Calculated properties

Crystal  Space group  Case  Method  Remark  Result
tetragonal SrTe₂(100) surface  No. 140  3.5 Å thick film  N12-SX  -  computed band gap 1.61 eV
rhombohedral ScBiTe₃  No. 160  -  rev-vdW-DF2  -  computed smallest direct gap 1.050 eV
tetragonal ordered Ba₀.₂₅Sr₀.₇₅Au₂AlSn  No. 107  -  SOGGA11  doubtful  density of electronic states g(E) within roughly 0.4 eV on either side of the Fermi level 0.424 states/eV per atom
orthorhombic ordered In₀.₂₅Ga₀.₅Al₀.₂₅P  No. 38  point defect P_{Ga}⁰ (site 1 of 2), 32-atom supercell  r2SCAN+D3(BJ)  doubtful: the moment doesn't fit the electron count, so bands are partly filled on this k-mesh  computed largest spacing between adjacent energy levels near the Fermi level 0.277 eV; computed HOMO-LUMO energy gap ΔE_HL 0.000 eV